Computed values

Within PET-OMAD-S (machine-learned potential), antifluorite K2O in Fm-3m is found to have a G<sub>VRH</sub> of 12.49 GPa, an isotropic Young's modulus in the Voigt–Reuss–Hill (VRH) scheme of 32.98 GPa, a c<sub>11</sub> of 63.06 GPa, a c<sub>12</sub> of 14.32 GPa, a c<sub>44</sub> of 7.71 GPa and a highest Gamma-point phonon wavenumber of the calculated cell of 289.6 1/cm.

zinc-blende AlAs was studied in PBEsol, where its G<sub>VRH</sub> equals 39.57 GPa, its isotropic Young's modulus in the Voigt–Reuss–Hill (VRH) scheme equals 100.4 GPa, its c<sub>11</sub> equals 108.1 GPa, its c<sub>12</sub> equals 54.36 GPa and its c<sub>44</sub> equals 51.31 GPa. As measured, AlAs (F-43m) has a shear modulus of 42.4 GPa, a Young's modulus of 116 GPa, a C11 of 119.3 GPa (zinc blende, 300 K), a C12 of 57.5 GPa (zincblende) and a C44 of 59 GPa.

cubic LuTl<sub>3</sub> in Pm-3m was studied in PET-OMAD-S (machine-learned potential), where its G<sub>VRH</sub> equals 9.31 GPa, its isotropic Young's modulus in the Voigt–Reuss–Hill (VRH) scheme equals 26.12 GPa, its c<sub>11</sub> equals 49.46 GPa, its c<sub>12</sub> equals 43.04 GPa, its c<sub>44</sub> equals 18.29 GPa and its isotropic Poisson ratio (VRH) equals 0.404.

Within PET-MAD-S 1.6 (machine-learned potential), MoPd3 in I4/mmm is found to have a G<sub>VRH</sub> of 77.35 GPa, an isotropic Young's modulus in the Voigt–Reuss–Hill (VRH) scheme of 204.1 GPa, a c<sub>11</sub> of 254.9 GPa, a c<sub>12</sub> of 170.4 GPa, a c<sub>13</sub> of 146.2 GPa and a c<sub>33</sub> of 258.8 GPa.

ScAlN2 in P-4m2 was studied in PET-OMAD-S (machine-learned potential), where its G<sub>VRH</sub> equals 61.53 GPa, its isotropic Young's modulus in the Voigt–Reuss–Hill (VRH) scheme equals 164.4 GPa, its c<sub>11</sub> equals 288.5 GPa, its c<sub>12</sub> equals 73.20 GPa, its c<sub>13</sub> equals 138.2 GPa and its c<sub>33</sub> equals 225.5 GPa.

Within PBEsol, antifluorite Mg<sub>2</sub>Ge is found to have a G<sub>VRH</sub> of 43.36 GPa, an isotropic Young's modulus in the Voigt–Reuss–Hill (VRH) scheme of 102.2 GPa, a c<sub>11</sub> of 112.3 GPa, a c<sub>12</sub> of 23.23 GPa, a c<sub>44</sub> of 42.58 GPa and an isotropic Poisson ratio (VRH) of 0.178. When it is measured, the shear modulus is 46.8 GPa (Voigt average from measured stiffnesses), the C11 is 117.9 GPa, the C12 is 23 GPa and the C44 is 47 GPa (single crystal, 298 K, adiabatic).

Within r2SCAN, rock-salt ScN in Fm-3m is found to have a G<sub>VRH</sub> of 169.5 GPa, an isotropic Young's modulus in the Voigt–Reuss–Hill (VRH) scheme of 402.4 GPa, a c<sub>11</sub> of 420.0 GPa, a c<sub>12</sub> of 111.3 GPa and a c<sub>44</sub> of 180.4 GPa.

rock-salt KH was studied in PET-OMAD-S (machine-learned potential), where its G<sub>VRH</sub> equals 10.78 GPa, its isotropic Young's modulus in the Voigt–Reuss–Hill (VRH) scheme equals 25.77 GPa, its c<sub>11</sub> equals 30.99 GPa, its c<sub>12</sub> equals 5.64 GPa, its c<sub>44</sub> equals 9.67 GPa and its highest Gamma-point phonon wavenumber of the calculated cell equals 756.4 1/cm.